First-principles data

| Crystal | System | Theory | Remark | Result |
|---|---|---|---|---|
| isolated B⁰–Pd⁰ atom pair | lowest-energy state found, zero impact parameter, as a function of c.m. collision energy | scalar-relativistic CCSD(T) | not checked against measurements | r_min(E = 3000 eV) 0.245 Å |
| the reaction NbH3Cp2* → NbH2Cp2* + H* on Si-terminated NbSi2(10-12) precovered with 4.9 I per nm² | 2.05 nm² cell | rev-vdW-DF2 | this method missed its lab check on clean surfaces' barriers; the barrier may be far too high, as the path may not begin at the reactant's lowest pose; the layer rearranges into a higher form than its reference, and a lower one may exist | ETS − E(gas-phase reactant) 0.76 eV; change in apparent activation energy relative to the clean surface, both measured from the gas phase 1.98 eV |
| rearranged form of bare β-Si3N4(0001), after replacing 2 N by 3 O at 5.3 places per nm² | 1.50 nm² supercell | r2SCAN+rVV10 | a rebuilt layer, which a real surface needn't reach; from a provisional projection; the slab may be too thin | average Si-N back-bond ICOHP before surface modification (bonds that stay intact, surface Si that receives 1 added O) -7.98 eV; final-state average ICOHP of the unbroken back bonds to N of surface Si atoms having 1 added O neighbors -8.22 eV |
| BCl3 adsorption on Si(100)-2×1 with a single H on each atom of every dimer | adsorbed without dissociation, 0.85/nm² | CCSD(T)-corrected RPA+rSE//r2SCAN+rVV10 | not checked against measurements | energy of adsorption, negative when adsorption is favorable -0.28 eV |